First-principles data

Compound; Space group; Theory; Bulk elastic modulus [GPa]
monoclinic In3ScY2N6; C2, No. 5; DFT-PBEsol; 177
tetragonal Zn3STe2; I-4m2, No. 119; SevenNet-l3i5 (machine-learned potential); 52
monoclinic yttrium orthoniobate (YNbO4); P2/c, No. 13; SevenNet-0 (machine-learned potential); 134
PdAuSn8; C222; PET-MAD-S 1.6 (machine-learned potential); 54
trigonal ZnCdO2; P3m1, No. 156; DFT-PBEsol; 117
monoclinic WMoSn2O10; Pm, No. 6; PET-OMAD-S (machine-learned potential); 28
monoclinic PtTiSi2; P2_1/m, No. 11; PET-OMAD-S (machine-learned potential); 150
tetragonal AlGaIn2Sb4; P-42m, No. 111; DFT-PBE; 42
Sr2SnPbO6; Fm-3m; MACE-MPA-0 (machine-learned potential); 129
Li3InGa; R3m; DFT-PBE; 35
Hf2ZrMoC4; C2/m; PET-OMat-S (machine-learned potential); 251
orthorhombic Be3Cd2Mg3S8; Cmm2, No. 35; PET-OMat-S (machine-learned potential); 65